Calculated properties

[r2SCAN] BaAlSn (Pnma): imaginary dielectric function ε_2 (interband only) at 0.5 eV = 21, imaginary dielectric function ε_2 (interband only) at 0.75 eV = 22, imaginary dielectric function ε_2 (interband only) at 1 eV = 24, imaginary dielectric function ε_2 (interband only) at 1.25 eV = 17, imaginary dielectric function ε_2 (interband only) at 1.5 eV = 15, imaginary dielectric function ε_2 (interband only) at 2 eV = 14
[r2SCAN] Mn6FeSnN2 (P4/mmm): imaginary dielectric function ε_2 (interband only) at 0.5 eV = 55, imaginary dielectric function ε_2 (interband only) at 0.75 eV = 31, imaginary dielectric function ε_2 (interband only) at 1 eV = 29, imaginary dielectric function ε_2 (interband only) at 1.25 eV = 24, imaginary dielectric function ε_2 (interband only) at 1.5 eV = 19, imaginary dielectric function ε_2 (interband only) at 2 eV = 17
[r2SCAN+rVV10] Ta5Se2 (I4/mmm): imaginary dielectric function ε_2 (interband only) at 0.5 eV = 41, imaginary dielectric function ε_2 (interband only) at 0.75 eV = 30, imaginary dielectric function ε_2 (interband only) at 1 eV = 25, imaginary dielectric function ε_2 (interband only) at 1.25 eV = 22, imaginary dielectric function ε_2 (interband only) at 1.5 eV = 27, imaginary dielectric function ε_2 (interband only) at 2 eV = 18
[r2SCAN] Nb5Ir4Zn (P4/mmm): imaginary dielectric function ε_2 (interband only) at 0.5 eV = 74, imaginary dielectric function ε_2 (interband only) at 0.75 eV = 41, imaginary dielectric function ε_2 (interband only) at 1 eV = 28, imaginary dielectric function ε_2 (interband only) at 1.25 eV = 14, imaginary dielectric function ε_2 (interband only) at 1.5 eV = 14, imaginary dielectric function ε_2 (interband only) at 2 eV = 26
[r2SCAN] Mg4RuIrSn2 (P-6m2): imaginary dielectric function ε_2 (interband only) at 3 eV = 7.8, imaginary dielectric function ε_2 (interband only) at 5 eV = 8.7
[r2SCAN] Ag2Au2Al (Cmc21): imaginary dielectric function ε_2 (interband only) at 3 eV = 6.2, imaginary dielectric function ε_2 (interband only) at 5 eV = 4.3
[r2SCAN] Ba6AgIn5 (Cmmm): imaginary dielectric function ε_2 (interband only) at 0.5 eV = 60, imaginary dielectric function ε_2 (interband only) at 0.75 eV = 33, imaginary dielectric function ε_2 (interband only) at 1 eV = 23, imaginary dielectric function ε_2 (interband only) at 1.25 eV = 22, imaginary dielectric function ε_2 (interband only) at 1.5 eV = 18, imaginary dielectric function ε_2 (interband only) at 2 eV = 14
[r2SCAN] DyOs2Si2 (I4/mmm): imaginary dielectric function ε_2 (interband only) at 3 eV = 11, imaginary dielectric function ε_2 (interband only) at 5 eV = 10